First-principles data

phonons at Γ and the response to a field (r²SCAN) run on CdBeSi2P4 (space group I-4) finished: zero-frequency dielectric constant ε(0) given to AMSET = 11.2, ħω_po = 55 meV
phonons at Γ and the response to a field (r²SCAN) run on spinel In2ZnO4 finished: zero-frequency dielectric constant ε(0) given to AMSET = 10.5, ħω_po = 66 meV
phonons at Γ and the response to a field (r²SCAN+rVV10) run on SnGa2MgN4 (space group I-42m) finished: zero-frequency dielectric constant ε(0) given to AMSET = 10.0, ħω_po = 86 meV
phonons at Γ and the response to a field (r²SCAN+rVV10) run on Ag3K2RbAs2 (space group R-3m) finished: zero-frequency dielectric constant ε(0) given to AMSET = 11.0, ħω_po = 15 meV